First-principles data

Formula & Space group & Case & Method & Volume [A^3/atom] \\
\hline
TaRu$_3$ & Pm$\bar{3}$m, No. 221 & - & optB88-vdW & 14.9 \\
Cr2Co2C & R-3m & - & vdW-DF2 & 11.0 \\
C$_6$H$_{10}$ClNPbS$_2$ & P$\bar{1}$, No. 2 & - & PET-OMAD-S+D3(BJ) (machine-learned potential) & 10.7 \\
Mg$_6$S$_5$Te & C2, No. 5 & - & PET-OMat-S+D3(BJ) (machine-learned potential) & 23.7 \\
K$_2$NaTa$_3$O$_9$ & P$\bar{3}$m1, No. 164 & under biaxial strain of -0.8% in the (0001) plane & DFT (PBEsol) & 12.4 \\
MgSn & Pm$\bar{3}$m, No. 221 & - & hybrid DFT (HSE06) & 23.9 \\
RhCo$_6$Pt & P$\bar{6}$m2, No. 187 & - & MACE-MPA-0 (machine-learned potential) & 12.0 \\
Ag$_4$WO$_5$ & I4/m, No. 87 & under biaxial strain of +2% in the (001) plane & GAM & 16.1 \\
SrCa5Se6 & C2/m & - & DFT (PBEsol) & 26.1 \\
AgTi$_4$ & R$\bar{3}$m, No. 166 & - & DFT (PBEsol) & 16.7 \\
CoNi$_7$B$_4$ & Amm2, No. 38 & - & SevenNet-0 (machine-learned potential) & 8.8 \\
Ti$_2$Ni$_4$ZnAl & P$\bar{3}$m1, No. 164 & - & hybrid DFT (HSE06) & 13.0 \\